CGe4Si5 (space group I-4m2), (001) plane strained biaxially by +2% by PBE -> total energy per atom referenced to zero strain 7.465 meV atom⁻¹, average of the two in-plane principal stresses (tension taken as positive) 3.072 GPa
hafnium cobalt phosphide (HfCo3P2) (space group P6/mmm) by PBEsol -> computed VBM–CBM gap 0.00 eV
hafnium tin selenide (HfSnSe4) (space group C2/m), (100) plane strained biaxially by +3.6% by PET-OMat-S+D3(BJ) (machine-learned potential) -> total energy per atom referenced to zero strain 21.95 meV atom⁻¹, average of the two in-plane principal stresses (tension taken as positive) 3.620 GPa
Cd2SO (space group P4/mmm), -0.5% biaxial strain in the (110) plane by r²SCAN -> total energy per atom referenced to zero strain 0.470 meV atom⁻¹, average of the two in-plane principal stresses (tension taken as positive) -0.905 GPa
tantalum tungsten carbide (Ta2WC3) (space group Immm) by PBEsol -> electronic density of states near the Fermi level (within about 0.2 eV) 0.367 states/eV per atom
Ru (space group Im-3m) by PBE -> electronic density of states near the Fermi level (within about 0.2 eV) 2.012 states/eV per atom, ⟨vF⟩ 3.601 10⁵ m/s
Sn4S5Se2Te (space group Cm), +1.5% biaxial strain in the (001) plane by r²SCAN -> computed VBM–CBM gap 0.44 eV
hafnium zirconium nitride (HfZr3N4) (space group P-6m2) by PBEsol -> unit-cell edge length a 3.154 Å, c 10.85 Å, ρ 9.027 g/cm3, average nearest-neighbor distance 2.265 Å, shortest Hf–X distance (X in the first shell) 2.254 Å, largest Hf–ligand distance in the first coordination shell 2.254 Å